alpha-AlF3 (R-3c), interstitial Ni
functional: r2SCAN
shortest Ni–F bond length, q = +2: 2.01 Å
shortest Ni–F bond length, q = 0: 1.87 Å
shortest Ni–F bond length, q = -1: 1.81 Å
shortest Ni–F bond length, q = -2: 1.98 Å